Computed values

Q: What does r²SCAN+rVV10 give for WTaS3Se [#156]?
A: The mean density of states in a window of roughly ±0.2 eV centred on E_F is 0.404 states/eV per atom.

Task: estimate the WC result for ordered CdSe0.5Te0.5 [#166] (uniaxial [0001] strain of +2.4%, laterally clamped).
Answer: mean density of states in a window of roughly ±0.2 eV centred on E_F 0.311 states/eV per atom and average electron speed at the Fermi level 4.902 10⁵ m/s

Q: What does r2SCAN meta-GGA give for InGaAsBi [#8] (remark: doubtful)?
A: The mean density of states in a window of roughly ±0.2 eV centred on E_F is 0.038 states/eV per atom.

Task: estimate the DFT (PBE) result for fcc Ag.
Answer: mean density of states in a window of roughly ±0.2 eV centred on E_F 0.270 states/eV per atom, average electron speed at the Fermi level 14.20 10⁵ m/s, Voigt–Reuss–Hill shear modulus 26.45 GPa, VRH Young's modulus 72.21 GPa, elastic stiffness c11 104.0 GPa and elastic stiffness c12 81.80 GPa
In experiments on Ag (Fm-3m), the shear modulus is 30.3 GPa (fcc), the Young's modulus is 82.7 GPa (fcc), the C11 is 123 GPa and the C12 is 93 GPa (cubic, single crystal, 298 K, adiabatic).

Task: estimate the r2SCAN meta-GGA result for In2GaSb3 [#156] (remark: doubtful).
Answer: mean density of states in a window of roughly ±0.2 eV centred on E_F 0.013 states/eV per atom

Task: estimate the DFT (PBE) result for Ni4Pt2Si3 [#38] (+0.5% uniaxial deformation along [010]).
Answer: mean density of states in a window of roughly ±0.2 eV centred on E_F 0.246 states/eV per atom, strain energy 0.135 meV atom⁻¹ and uniaxial stress σ (positive in tension) 0.672 GPa

Q: What does r2SCAN meta-GGA give for TaWSe4 [#187] (+1.5% (0001) biaxial strain, out-of-plane dimension fixed)?
A: The mean density of states in a window of roughly ±0.2 eV centred on E_F is 0.398 states/eV per atom.

Q: What does DFT (PBE) give for Sr2TiRuO6 [#87] (remark: doubtful)?
A: The mean density of states in a window of roughly ±0.2 eV centred on E_F is 0.248 states/eV per atom.

Q: What does optB88-vdW give for Ti2Mo2CN3 [#156] (remark: doubtful)?
A: The mean density of states in a window of roughly ±0.2 eV centred on E_F is 0.612 states/eV per atom, the near-E_F spin polarization is -12.45 % and the largest on-site spin moment is 0.493 Bohr magnetons.

Task: estimate the DFT-LDA result for WMoCu3Al3 [#25].
Answer: mean density of states in a window of roughly ±0.2 eV centred on E_F 0.522 states/eV per atom

Task: estimate the DFT (PBEsol) result for A15 V3Ga (sheared by +2.25% between the [110] and [001] axes).
Answer: mean density of states in a window of roughly ±0.2 eV centred on E_F 1.792 states/eV per atom, strain energy 0.363 meV atom⁻¹ and shear stress τ 0.422 GPa

Q: What does r2SCAN meta-GGA give for fluorite HfH2 [#225]?
A: The mean density of states in a window of roughly ±0.2 eV centred on E_F is 0.390 states/eV per atom and the average electron speed at the Fermi level is 2.918 10⁵ m/s.